Relaxed structures from a DFT study of one impact of a neutral 15 eV Ar atom on a monolayer of WSe2; incident along the normal, on a line that passes 0.51 Å from Se at the top and 1.48 Å from W 1.7 Å below the top

They can include metastable forms, forms that only their symmetry keeps from distorting, and reference structures, such as a clean host or a free molecule. Many lattices were held, and may come from another functional. Learned potentials proposed many of the starting structures, and made any amorphous part.

A slab (62 Se and 31 W atoms), relaxed in r2SCAN:
93
Lattice="11.5499 -14.2893 0 6.5999 17.1471 0 0 0 17.3" pbc="T T F"
Se 11.55 -10.479 2.001
Se 6.601 -7.622 2.001
Se 9.9 -7.621 2.001
Se 13.2 -7.621 2.001
Se 4.95 -4.763 2.001
Se 8.251 -4.763 2.001
Se 11.549 -4.763 2.001
Se 14.85 -4.763 2.001
Se 3.3 -1.906 2.001
Se 6.6 -1.905 2.001
Se 9.9 -1.906 2.001
Se 13.201 -1.905 2.001
Se 1.65 0.952 2.001
Se 4.95 0.952 2.001
Se 8.249 0.952 2.001
Se 11.55 0.953 2.001
Se 14.85 0.953 2.001
Se 3.3 3.811 2.001
Se 6.6 3.81 2.001
Se 9.9 3.81 2.001
Se 13.2 3.81 2.001
Se 16.501 3.81 2.001
Se 4.95 6.668 2.001
Se 8.25 6.668 2.001
Se 11.55 6.668 2.001
Se 14.85 6.668 2.001
Se 6.6 9.526 2.001
Se 9.9 9.526 2.001
Se 4.95 12.384 2.001
Se 8.251 12.384 2.001
Se 6.6 15.242 2.001
W 11.55 -12.384 3.666
W 9.9 -9.526 3.666
W 13.2 -9.526 3.666
W 8.25 -6.668 3.666
W 11.55 -6.668 3.666
W 3.3 -3.811 3.666
W 6.6 -3.81 3.666
W 9.9 -3.811 3.666
W 13.2 -3.81 3.666
W 1.65 -0.953 3.666
W 4.95 -0.953 3.666
W 8.25 -0.953 3.666
W 11.55 -0.953 3.666
W 14.85 -0.953 3.666
W 3.3 1.905 3.666
W 6.6 1.905 3.666
W 9.9 1.905 3.666
W 13.2 1.905 3.666
W 16.5 1.905 3.666
W 4.95 4.763 3.666
W 8.25 4.763 3.666
W 11.55 4.763 3.666
W 14.85 4.763 3.666
W 3.3 7.621 3.666
W 6.6 7.621 3.666
W 9.9 7.621 3.666
W 13.2 7.621 3.666
W 4.95 10.479 3.666
W 8.25 10.479 3.666
W 11.55 10.479 3.666
W 6.6 13.337 3.666
Se 11.551 -10.479 5.332
Se 6.6 -7.621 5.332
Se 9.9 -7.621 5.332
Se 13.2 -7.621 5.332
Se 4.95 -4.763 5.332
Se 8.25 -4.763 5.332
Se 11.55 -4.763 5.332
Se 14.85 -4.763 5.332
Se 3.3 -1.905 5.332
Se 6.6 -1.905 5.332
Se 9.9 -1.905 5.332
Se 13.2 -1.905 5.332
Se 1.65 0.953 5.332
Se 4.95 0.952 5.332
Se 8.25 0.953 5.332
Se 11.551 0.953 5.332
Se 14.85 0.953 5.332
Se 3.3 3.811 5.331
Se 6.601 3.811 5.332
Se 9.901 3.811 5.332
Se 13.2 3.81 5.332
Se 16.5 3.811 5.332
Se 4.951 6.668 5.331
Se 8.25 6.668 5.331
Se 11.55 6.669 5.332
Se 14.85 6.669 5.332
Se 6.6 9.526 5.332
Se 9.9 9.526 5.332
Se 4.95 12.384 5.332
Se 8.25 12.384 5.332
Se 6.6 15.242 5.332
